First-principles data

At the GW (G₀W₀@PBE) level, hexagonal trilithium nitride in P6/mmm (+1% biaxial strain parallel to (0001)) shows a calculated energy band gap of 1.72 eV. In the lab, unstrained Li3N (P6/mmm) shows a band gap of 2.2 eV (300 K).
At the DFT (LDA) level, Y2TaNbO8 in C2 (-2.25% biaxial strain in the (100) plane) shows a calculated energy band gap of 3.60 eV.
At the HSE06@PBE level, orthorhombic CsCdClI2 in Pmmm (-1% biaxial strain parallel to (010)) shows a calculated energy band gap of 2.47 eV.
According to HSE06@PBE, monoclinic Zn4S3Se in Pm has a calculated energy band gap of 2.99 eV.
At the r2SCANh level, rhombohedral GaScO3 in R-3c shows a calculated energy band gap of 4.71 eV.
At the LAK level, monoclinic Ag2PdSn in Pm (-0.5% biaxial strain parallel to (100)) shows a calculated energy band gap of 0.00 eV.
At the HSE06@PBE level, ReO3-type tungstia shows a calculated energy band gap of 2.14 eV. Experimentally, WO3 (phase not stated) has a band gap of 2.6 eV (direct).
According to DFT (PBEsol), tetragonal SrZrO3 in I4/mcm has a calculated energy band gap of 3.50 eV.